{"formula": "Al(CH3CH(CH2)CH3)2(N(CH3)2) adsorbed on Al-terminated D023-ZrAl3(110)", "xc": "detailed balance with unit sticking on rev-vdW-DF2", "remark": "this method missed its lab check on binding energies; some starts fell apart, so it may be short-lived", "log10 of the desorption rate constant in s⁻¹ (200 °C)": -1.6, "log10 of the desorption rate constant in s⁻¹ (300 °C)": 2.1, "log10 of the desorption rate constant in s⁻¹ (400 °C)": 4.6}